Calculations on TiF2Br2 (No. 65) (+1.6% biaxial strain in the (010) plane) with PBE+D3(BJ) (remark: without LO-TO splitting) yield an ω_max(Γ) of 397 1/cm.
With DFT (PBEsol), we obtain for InSn3 (No. 225) (+1.6% uniaxial strain along [111], other dimensions held) (remark: doubtful) a Fermi-surface average of vF of 10.53 10⁵ m/s.
Calculations on PtAuIn2Ge2 (R-3m) (-1.6% uniaxial strain along [11-20]) with DFT (PBE) yield a density of states within about 0.2 eV of the Fermi energy of 0.395 states/eV per atom, a strain energy of 0.362 meV atom⁻¹ and a uniaxial stress (tension positive) of -0.456 GPa.
Calculations on Pd3Ag3Ge2 (R-3m) (at 4 GPa) with DFT (PBE) yield an atomic volume of 16 A^3/atom.
Calculations on hafnium zirconate (No. 7) (+2.25% uniaxial strain along [001]) with HSE06@PBE yield a computed band gap Eg of 5.8 eV.
With DFT (PBEsol), we obtain for YLuO3 (No. 156) (+0.8% uniaxial strain along [0001]) a mean lateral strain ε_lat of -0.193 %.
Calculations on SrCaVO4 (No. 107) with DFT (PBE) yield a total magnetic moment per atom of 0.1 μB/atom.
Calculations on divanadium nitride (No. 164) with PET-OMat-S (machine-learned potential) (remark: without LO-TO splitting) yield an ω_max(Γ) of 611 1/cm.
With PET-OMat-S (machine-learned potential), we obtain for Ba2CuSe3 (No. 174) (remark: without LO-TO splitting) an ω_max(Γ) of 239 1/cm.
Calculations on nickel monoaluminide (No. 194) with WC (remark: doubtful) yield a Fermi-surface average of vF of 5.861 10⁵ m/s.
With HSE06@PBE, we obtain for BaCaZr2O6 (No. 25) a computed minimum direct band gap of 5.542 eV.
Experiment gives CdV2O6 (C2/m) at ambient pressure a density of 4280 kg/m³. Calculations on cadmium metavanadate (No. 225) (at 5 GPa) with DFT (PBE) yield a lattice parameter along the a axis of 7.428 angstrom, a mass density of 5.028 g cm⁻³, an avg. NN distance rNN of 1.943 angstrom, a shortest V–X distance (X in the first shell) of 1.857 angstrom, a first-shell V bond distance (max.) of 1.857 angstrom and a volume change of -2.448 %.